Si0.5Ge0.5(100)-(2×1), with one H on each dimer atom, F atom (bonded to Ge of the surface) of reacted XeF2 (split into Xe (with no bond to the surface), F (on Si) and F (on Ge)), coverage 0.82 per nm²; r2SCAN+rVV10 (remark: one random arrangement of the alloy; other products may be lower); d(F–Ge_surf): 1.79 Å; z − z(top heavy atom of the adsorbate-free surface): 0.4 Å